HISS run on Ag2Ga2SSe3(100) [C2, monoclinic], 10.9 Å thick film finished: electron affinity (EA) = 4.40 eV
DFT-r2SCAN run on HfRh6SiP3 [P-6] finished: cell parameter a = 6.971 Å, c-axis length = 3.682 Å
r²SCAN+D4 run on MgLa2 [Cmcm], (100) surface, 3.8 Å film finished: work function Φ = 2.88 eV
DFT-r2SCAN run on HfTiN2 [C2/m, monoclinic] finished: minimum interatomic distance = 2.056 Å
DFT-r2SCAN run on LiTlSSe [C2, monoclinic], Te at the S position (Te_{S}), 1 out of 10 finished: cell parameter a = 8.367 Å, b = 11.86 Å, c-axis length = 5.857 Å, average distance from the dopant site to its 4 nearest neighbors = 2.770 Å, ΔV_atom/V_atom = 1.831 %
DFT (LDA) run on Y2IrSi2 [C2/m, monoclinic], Mn at the Ir position (Mn_{Ir}), 1 out of 6 (remark: doubtful: it includes the strain energy of another functional's geometry) finished: substitution energy E_sub = 1.53 eV
vdW-DF2 run on HfTiGe4(010) [Amm2, orthorhombic], 5.6 Å thick film finished: electronic density of states near the Fermi level (within about 0.2 eV) = 0.746 states/eV per atom
DFT-PBEsol run on Ti3TaC2N2 [R-3m], neutral H interstitial, 32-atom cell, from the pure elements finished: defect formation energy = 1.52 eV